unsupported 8-cation-layer Hf<sub>0.5</sub>Zr<sub>0.5</sub>O<sub>2</sub> (011) slab cleaved from the monoclinic P21/c phase, Hf and Zr in alternate planes, with 1 H2O taken up on each face per 38 Å² cell by r2SCAN on r2SCAN+rVV10 geometries (remark: the same calculation in r2SCAN+rVV10 missed its lab check) → surface energy γ (mean of both faces, relative to the crystal and free H2O at 0 K) 0.71 J/m², integral adsorption energy per H<sub>2</sub>O, starting from the uncovered film (negative for exothermic uptake) -2.233 eV
one Zn atom on free-standing graphene with a six-atom hole (one ring) whose 6 rim atoms each carry one H by HSE06+rVV10 on r2SCAN+rVV10 geometries (remark: not checked against measurements) → E<sub>b</sub> for penetration through the sheet, from the landing site 2.18 eV
a-InGaZnO (In:Ga:Zn = 10:1:1), O atom (bonded to 3 In; 3.83 Å from the defect) at interstitial H (charge -1; as a hydroxyl; nearest metals Ga at 2.4 Å, In at 2.8 Å, In at 3.0 Å, In at 3.1 Å and In at 3.1 Å) by DFT (r2SCAN) (remark: not checked against measurements; a learned potential made the glass; metals trap two of the electrons, and in HSE06 such forms are almost never as stable as charge +1; includes a lasting rearrangement of the glass; without the cell's charged background, about 0.2 eV higher per unit of positive charge; with the core hole its sign may differ) → ΔE<sub>B</sub>(O 1s, initial state) with respect to the pristine-film O average -0.22 eV, defect-induced initial-state shift in the O 1s binding energy of the same atom 0.07 eV
gaseous HfCl4(NHMe2), name: tetrachloro(dimethylamine)hafnium by ωB97M-V without VV10//ωB97X-D3(BJ) → dipole moment μ 6.04 D
FeOF → FeF + O (gas phase) by r2SCAN-D4//ωB97X-D3(BJ) (remark: not checked against measurements; a ground state's spin is unsure) → bond dissociation energy at 0 K 4.90 eV
polar orthorhombic (Pca21) ZrO2 with C on 3.12% of the cation sites, stress-free, one quasi-random Zr31CO64 cell, uniform polarization reversal through the tetragonal structure by DFT (PBEsol) (remark: not checked against measurements) → ferroelectric switching barrier 80.3 meV per formula unit, reaction energy of polarization switching, E<sub>final</sub> − E<sub>initial</sub>, without dopant rearrangement 0.0 meV per formula unit, P<sub>s</sub> = ΔP/2 along the c axis 51.8 μC/cm2
adsorbate-free Cu(111) surface, ordered monolayer of the carboxylic acid C13H26O2 (R-COOH → RCOO* + ½ H2, R = dodecyl), 5.21 molecules per nm², 2 per cell by BEEF-vdW on rev-vdW-DF2 geometries (remark: not checked against measurements) → grafting energy per molecule from the vapour onto the ungrafted surface (favourable when negative) -1.10 eV, substrate workfunction (WF) before SAM deposition 4.99 eV
single Si adatom on Si(111), with one H on each top Si atom by transition-state theory on r2SCAN+rVV10 (remark: this method missed its lab check on barriers; it has partly or wholly broken a bond of the surface; the prefactor is assumed, and may be tenfold off) → Γ<sub>hop</sub> per path in the easiest direction at 25 °C 1.2e-08 s⁻¹, Γ<sub>hop</sub> per path in the easiest direction at 100 °C 0.00021 s⁻¹, Γ<sub>hop</sub> per path in the easiest direction at 250 °C 17 s⁻¹, Γ<sub>hop</sub> per path in the easiest direction at 400 °C 9300 s⁻¹
O solute at the Σ13 (431)/[-111] symmetrical tilt grain boundary of bcc Mo, one solute atom per 1.01 nm² by DFT (PBEsol) (remark: only its sign in r2SCAN was checked against measurements) → Δ(2γ_int) per solute atom in the Rice-Wang model, solute in the as-cleaved position (negative = embrittling) -1.81 eV
single Sb atom on freestanding monolayer 1H-TaS<sub>2</sub> with a V_Ta defect by r2SCAN+rVV10 on rev-vdW-DF2 geometries (remark: not checked against measurements; leaving the opening costs more; noisy, as this method makes the sheet falsely magnetic) → E<sub>b</sub> for penetration through the sheet, from the most stable site 1.27 eV
surface reaction SiHOC(CH<sub>3</sub>)(CHC(CH<sub>3</sub>)(O))(ads) → SiOC(CH<sub>3</sub>)(CHC(CH<sub>3</sub>)(O))(ads) + H(ads) on MnP-type RhSi(011) with Si termination (lattice parameters b < a < c) by harmonic transition-state theory on RPBE//rev-vdW-DF2 → log10 of the forward rate coefficient in s⁻¹ at 200 °C 6.6, log10 of the forward rate coefficient in s⁻¹ at 300 °C 7.8, log10 of the forward rate coefficient in s⁻¹ at 400 °C 8.7, base-10 logarithm of the per-site reverse rate constant in s⁻¹ at 300 °C and unit coverages 11.9
hydrogenated amorphous silicon carbide (a-SiC:H, 42 at.% H, Si<sub>40</sub>C<sub>44</sub>H<sub>60</sub> cell), one NH3 molecule, at one cell's lowest site, centred 2.42 Å from the nearest atom of the undisturbed glass, closest contact H to H 1.77 Å, at rest by r2SCAN+rVV10 (remark: the glass is a bond-switching model) → 7th highest harmonic frequency from the guest-only partial Hessian 240 cm^-1, 8th highest harmonic frequency from the guest-only partial Hessian 190 cm^-1, 9th highest harmonic frequency from the guest-only partial Hessian 190 cm^-1, 10th highest harmonic frequency from the guest-only partial Hessian 170 cm^-1, 11th highest harmonic frequency from the guest-only partial Hessian 100 cm^-1, 12th highest harmonic frequency from the guest-only partial Hessian 80 cm^-1
AsF<sub>2</sub>Cl → AsFCl + F (gas phase) by r2SCAN-D4//ωB97X-D3(BJ) (remark: not checked against measurements) → bond dissociation energy at 0 K 4.73 eV
bare Ir(111) slab, Cl atom (bonded to 3 Ir of the surface) of reacted SiMe2Cl2 (split into C2H6ClSi (on Ir) and Cl (on Ir)), coverage 0.98 per nm² by PBEsol ΔSCF on r2SCAN+rVV10 geometries (remark: not checked against measurements; other products may be lower) → core-level Cl 2p3/2 binding-energy shift (relative to Cl bonded to Si in gaseous SiMe2Cl2, after adding the adsorbate-free surface's work function) -1.25 eV
β-Si3N4(0001) with 6.0 Cl and 6.0 NH per nm², band of the bend of NH bonded to two Si (mixed with the antisymmetric Si-N stretch of NH bonded to two Si; 9 modes per cell), 1.5 nm² cell by r2SCAN+rVV10 (remark: such values missed their lab check in r2SCAN+rVV10) → intensity-weighted harmonic frequency ΣI_iω_i/ΣI_i 1187 cm^-1, harmonic vibrational frequency upon H-to-D isotopic substitution 1061 cm^-1
the reaction CH3CH(CH2)NC(CH3)NCH(CH3)CH3* → CH3CH(CH)NC(CH3)NCH(CH3)CH3* + H* on Al/Co-terminated CoAl(110) by r2SCAN+rVV10//rev-vdW-DF2 (remark: not checked against measurements; the program warned about an electronic state; the slab's lower magnetic state isn't used) → energy change of the surface reaction, each species adsorbed on its own -0.18 eV